Simulation summary

* the gas-phase dissociation Rh(EtCp)2 → Rh(EtCp) + EtCp: r2SCAN-D4//ωB97X-D3(BJ) (remark: not checked against measurements) bond dissociation energy D_0 3.87 eV
* initially bare amorphous InGaZnO$_{4}$ surface after substitution of 2 Br for each of 1.7 O atoms per nm², reaction O(surface) + Br2(g) → 2 Br(surface) + 1/2 O2(g), lateral cell area of 1.16 nm²: rev-vdW-DF2//r2SCAN+rVV10 (remark: not checked against measurements; one patch of a glass that a learned potential made) average ΔE of reaction over the coverage range from zero to the present coverage -1.32 eV
* dissociation of adsorbed IrI into adsorbed Ir and I on Ir(111): rev-vdW-DF2 (remark: this method puts whole depositions too far uphill) reaction energy E$_{rxn}$, non-interacting separate adsorbates 0.17 eV
* Ta adatom on a free-standing 1T-HfSe$_{2}$ monolayer containing a single top-layer Se vacancy, saddle-point geometry for through-sheet diffusion: r2SCAN+rVV10 (remark: the spin state depends on the k-mesh) Hirshfeld moment on Ta 1.01 Bohr magnetons, N↑ − N↓ 1 Bohr magnetons
* dissociation of adsorbed W(C$_{2}$H$_{5}$) into W* and C$_{2}$H$_{5}$* on W(110): optB88-vdW//rev-vdW-DF2 (remark: this method puts whole depositions too far uphill) reaction energy E$_{rxn}$, non-interacting separate adsorbates -0.20 eV
* the reaction SiI2N(C(CH3)(NCH(CH3)2))(CH(CH3)2)* → iPr-amd* + SiI2* on Co/Si-terminated CoSi(100), iPr-amd: N,N'-diisopropylacetamidinate: r2SCAN+rVV10//rev-vdW-DF2 (remark: not checked against measurements; the slab's lower magnetic state isn't used) reaction energy E$_{rxn}$, non-interacting separate adsorbates -1.20 eV
* TiSi$_{2}$(001) (Strukturbericht C54, clean surface), C atom (in C2H6N; bonded to 3 H and N; one of 6 alike) of reacted Sn(NMe2)4 (split into C2H6NSn (on Si and Ti), 2 × C2H6N (on Ti) and C2H6N (on Si)), 0.64 nm⁻² coverage: r2SCAN on r2SCAN+rVV10 geometries (remark: the thin slab distorts; the surface is metastable, as it has a lower form; other products may be lower) ground-state q$_{Bader}$(C) 0.36 e, Bader charge of C with the core hole (hole charge included) -0.78 e, adsorbate's uptake of Bader electrons in response to core ionisation (overstates the charge transfer) 0.53, difference between the highest and lowest initial-state C 1s shifts of like atoms 0.60 eV
* SiO2 on the polar faces of 4H-SiC (model 3), mean line of the regular C atoms inside the 4H-SiC in a stack: PBEsol ΔSCF on HSE06 geometries (remark: one small model of the interface) BE(C 1s) from the valence-band edge E$_{V}$ of 4H-SiC after calibration against a single measured line 282.28 eV